First-principles data

1T-TaS2 | DFT-LDA | elastic stiffness constant C13: 21.51 GPa | elastic stiffness constant C33: 84.10 GPa | elastic stiffness constant C44: 32.80 GPa | ν (Hill average): 0.195
rhombohedral MgAl2S2Se2 (R-3m, No. 166) | PBE+D3(BJ) | elastic stiffness constant C13: 13.58 GPa | elastic stiffness constant C33: 52.71 GPa | elastic stiffness constant C44: 11.71 GPa | ν (Hill average): 0.272
trigonal tantalum niobium germanide (TaNbGe) (P3m1, No. 156) | DFT (PBE) | elastic stiffness constant C13: 138.4 GPa | elastic stiffness constant C33: 244.2 GPa | elastic stiffness constant C44: 72.21 GPa | free-carrier plasma energy averaged over all directions: 4.438 eV | Drude plasma frequency for light polarized in the basal plane: 4.423 eV | ν (Hill average): 0.398
ScGa2AlO6 (P-6m2) | r2SCAN+rVV10 | elastic stiffness constant C13: 99.76 GPa | elastic stiffness constant C33: 342.7 GPa | elastic stiffness constant C44: 88.91 GPa | ν (Hill average): 0.368 | longitudinal acoustic velocity (polycrystalline average): 7.604 km/s | polycrystalline shear wave velocity: 3.477 km/s
InGaAlN3 (P3m1) | DFT (PBEsol) | elastic stiffness constant C13: 96.30 GPa | elastic stiffness constant C33: 344.1 GPa | elastic stiffness constant C44: 68.27 GPa
tetragonal thallium rubidium hydride (TlRbH2) (P4/mmm, No. 123) | vdW-DF-C09 | elastic stiffness constant C13: 1.25 GPa | elastic stiffness constant C33: 69.21 GPa | elastic stiffness constant C44: 5.44 GPa | ν (Hill average): 0.268 | longitudinal acoustic velocity (polycrystalline average): 2.514 km/s | polycrystalline shear wave velocity: 1.416 km/s
rhombohedral bismuth aluminum oxide (BiAl3O6) (R3, No. 146) | DFT (PBE) | elastic stiffness constant C13: 81.77 GPa | elastic stiffness constant C33: 291.8 GPa | elastic stiffness constant C44: 73.09 GPa | ν (Hill average): 0.285 | longitudinal acoustic velocity (polycrystalline average): 6.799 km/s | polycrystalline shear wave velocity: 3.731 km/s
CsS2O6 (R-3m) | r2SCAN+D4 | elastic stiffness constant C13: 92.00 GPa | elastic stiffness constant C33: 279.5 GPa | elastic stiffness constant C44: 82.52 GPa | ν (Hill average): 0.241 | longitudinal acoustic velocity (polycrystalline average): 7.494 km/s | polycrystalline shear wave velocity: 4.375 km/s
HfTiN2 (P4/mmm) | DFT (PBEsol) | elastic stiffness constant C13: 111.0 GPa | elastic stiffness constant C33: 652.6 GPa | elastic stiffness constant C44: 143.0 GPa | ν (Hill average): 0.239 | longitudinal acoustic velocity (polycrystalline average): 7.276 km/s | polycrystalline shear wave velocity: 4.262 km/s
Al2PAs (R3m) | DFT-LDA | elastic stiffness constant C13: 43.92 GPa | elastic stiffness constant C33: 159.5 GPa | elastic stiffness constant C44: 38.79 GPa | ν (Hill average): 0.273 | hardness (Vickers, empirical estimate): 6.670 GPa | longitudinal acoustic velocity (polycrystalline average): 6.712 km/s
tetragonal Al4P3As (P-4m2, No. 115) | DFT (PBE) | elastic stiffness constant C13: 58.01 GPa | elastic stiffness constant C33: 119.5 GPa | elastic stiffness constant C44: 58.07 GPa | ν (Hill average): 0.259 | hardness (Vickers, empirical estimate): 6.830 GPa | longitudinal acoustic velocity (polycrystalline average): 7.226 km/s
trigonal SnSiC2 (P3m1, No. 156) | DFT (PBEsol) | elastic stiffness constant C13: 62.20 GPa | elastic stiffness constant C33: 416.6 GPa | elastic stiffness constant C44: 93.88 GPa | ν (Hill average): 0.220 | hardness (Vickers, empirical estimate): 17.55 GPa | longitudinal acoustic velocity (polycrystalline average): 7.727 km/s